First-principles data

B2 AlPd (No. 221) (biaxially strained by -1.2% in the (001) plane) was studied in DFT-r2SCAN (remark: doubtful: the k-mesh, or the interpolation on it, may be too coarse), where its softest optical mode frequency at q = 0 (negative if unstable) equals 238.7 cm⁻¹.

Within PET-MAD-S 1.6+D3(BJ) (machine-learned potential), CuFrS (No. 63) is found to have a softest optical mode frequency at q = 0 (negative if unstable) of 21.45 cm⁻¹.